{"formula": "oxygen vacancy near the interface between nitrided SiO2 and the polar faces of 4H-SiC", "case": "in a-SiO2 at a distance of 4.3 Å from interface 2, where the 4H-SiC (000-1) C face meets nitrided SiO2, at a position bonded to 2 Si", "xc": "r2SCAN", "remark": "one site in one model; shallow levels aren't counted", "charge state stable throughout the bandgap of 4H-SiC [e]": 0.00}